DFT results

- Cu2MgSiS4 (Pmn21): derived from AMSET without the carriers' screening of phonons (r2SCAN's bands fitted to HSE06's, with spin-orbit coupling), and from the phonons' Boltzmann equation (r2SCAN+rVV10) n-type zT_max at 600 K with κ_lat extrapolated from 300 K 0.16
- chalcopyrite CuGaS2, temperature: 300: derived from AMSET without the carriers' screening of phonons (r2SCAN's bands fitted to HSE06's, with spin-orbit coupling), and from the phonons' Boltzmann equation (r2SCAN+rVV10) n-type zT_max at 600 K with κ_lat extrapolated from 300 K 0.064
- monoclinic As1 Mg1 P1 Sn1 (Cc), temperature: 300: derived from AMSET without the carriers' screening of phonons (r2SCAN's bands fitted to HSE06's, with spin-orbit coupling), and from the phonons' Boltzmann equation (r2SCAN+rVV10) n-type zT_max at 600 K with κ_lat extrapolated from 300 K 0.077
- tetragonal Ge1 Hg1 Li2 O4 (I-42m): derived from AMSET without the carriers' screening of phonons (r2SCAN's bands fitted to HSE06's, with spin-orbit coupling), and from the phonons' Boltzmann equation (r2SCAN+rVV10) n-type zT_max at 600 K with κ_lat extrapolated from 300 K 0.053
- Mg2HgTe3 (Imm2), temperature: 300: derived from AMSET without the carriers' screening of phonons (r2SCAN's bands fitted to HSE06's, with spin-orbit coupling), and from the phonons' Boltzmann equation (r2SCAN+rVV10) n-type zT_max at 600 K with κ_lat extrapolated from 300 K 0.216
- Cu2CdGeTe2S2 (C2): derived from AMSET without the carriers' screening of phonons (r2SCAN's bands fitted to HSE06's, with spin-orbit coupling), and from the phonons' Boltzmann equation (r2SCAN) n-type zT_max at 600 K with κ_lat extrapolated from 300 K 0.279
- orthorhombic Cd2 Mg1 Se3 (Imm2): derived from AMSET without the carriers' screening of phonons (r2SCAN's bands fitted to HSE06's, with spin-orbit coupling), and from the phonons' Boltzmann equation (r2SCAN+rVV10) n-type zT_max at 600 K with κ_lat extrapolated from 300 K 0.091
- tetragonal Ag2 Ca1 Ge1 S4 (P-42m): derived from AMSET without the carriers' screening of phonons (r2SCAN's bands fitted to HSE06's, with spin-orbit coupling), and from the phonons' Boltzmann equation (r2SCAN) n-type zT_max at 600 K with κ_lat extrapolated from 300 K 0.653
- Cd4ZnSe5 (R3m): derived from AMSET without the carriers' screening of phonons (r2SCAN's bands fitted to HSE06's, with spin-orbit coupling), and from the phonons' Boltzmann equation (r2SCAN+rVV10) n-type zT_max at 600 K with κ_lat extrapolated from 300 K 0.133
- wurtzite-stannite Cu2MgSiSe4: derived from AMSET without the carriers' screening of phonons (r2SCAN's bands fitted to HSE06's, with spin-orbit coupling), and from the phonons' Boltzmann equation (r2SCAN+rVV10) n-type zT_max at 600 K with κ_lat extrapolated from 300 K 0.195
- tetragonal Cd2 Hg1 Mg1 Se4 (I-42m): derived from AMSET without the carriers' screening of phonons (r2SCAN's bands fitted to HSE06's, with spin-orbit coupling), and from the phonons' Boltzmann equation (r2SCAN+rVV10) n-type zT_max at 600 K with κ_lat extrapolated from 300 K 0.262
- monoclinic Cu1 Te2 Y1 (P2/m): derived from AMSET without the carriers' screening of phonons (r2SCAN's bands fitted to HSE06's, with spin-orbit coupling), and from the phonons' Boltzmann equation (r2SCAN+rVV10) n-type zT_max at 600 K with κ_lat extrapolated from 300 K 0.277